4H-SiC, Al-on-Si substitution paired with an Al-on-Si substitution, 4H polytype, charge -1, spin 1/2, on the hexagonal site of Si and the hexagonal site of Si, about Cs symmetry, nucleus: C with 2 Si at 1.83 to 1.84 Å and 2 Al at 2.00 Å, with the most spin by r2SCAN on HSE06 geometries → net spin on the atom (in its Voronoi cell) 0.297 electrons
monoclinic HfO2 (P21/c), Y on Hf's site next to Y on Hf's site, charge -1, spin 1/2, about C1 symmetry, nucleus: Hf with 7 O at 2.05 to 2.21 Å, 2.09 Å from the atom with the most spin by DD-PBE0 on HSE06 geometries (remark: a lower, rearranged state exists) → net spin on the atom (in its Voronoi cell) -0.017 electrons